InMgAgSe3 (space group C2221) by DFT-r2SCAN → density 4.88 g/cc, E_hull (compound itself excluded from the hull) 7 meV per atom, cohesive energy of the solid 3.27 eV/atom
Sc2Cu2CaO6 (space group I4/mmm) by r2SCAN+U → density 4.78 g/cc, E_hull (compound itself excluded from the hull) 312 meV per atom
Ir6Ca4O19 (space group I23) by DFT-r2SCAN → density 7.19 g/cc, E_hull (compound itself excluded from the hull) 36 meV per atom, cohesive energy of the solid 5.15 eV/atom, DOS at E_F 0.19 per eV per atom
PbZr3O (space group Cmcm) by DFT-r2SCAN → density 8.84 g/cc, E_hull (compound itself excluded from the hull) 119 meV per atom, cohesive energy of the solid 5.79 eV/atom, DOS at E_F 0.70 per eV per atom
YCuTe2 (space group P2/m) by r2SCAN+rVV10 → density 6.14 g/cc, E_hull (compound itself excluded from the hull) 23 meV per atom, cohesive energy of the solid 4.41 eV/atom
β-zirconium monosilicide (space group Cmcm) by DFT-r2SCAN → density 5.62 g/cc, E_hull (compound itself excluded from the hull) -103 meV per atom, cohesive energy of the solid 6.15 eV/atom, DOS at E_F 0.24 per eV per atom; vs experiment: ZrSi (B27 orthorhombic, Pnma): density 5.56 g/cm³
Ag2RbAsO4 (space group I-42m) by DFT-r2SCAN → density 5.74 g/cc, E_hull (compound itself excluded from the hull) -13 meV per atom, cohesive energy of the solid 3.73 eV/atom
Ni4Bi3LaO12 (space group P1) by r2SCAN+U → density 8.38 g/cc, E_hull (compound itself excluded from the hull) 36 meV per atom